Simulation summary

| Formula | Space group | Functional | Frequency of the lowest Γ-point optical mode (negative values denote imaginary frequencies) [cm⁻¹] |
|---|---|---|---|
| cubic hafnium copper carbide Hf2Cu6C | Fm-3m, cubic | DFT-PBEsol | -39.93 |
| HfMn2Ga4 | Immm | SevenNet-0 (machine-learned potential) | 25.50 |
| rhombohedral Be2Cd5Se2Te5 | R3m, rhombohedral | SevenNet-l3i5+D3(BJ) (machine-learned potential) | 13.84 |
| orthorhombic Hg2BeSSe2 | Cmc2_1, orthorhombic | DFT-PBEsol | 27.54 |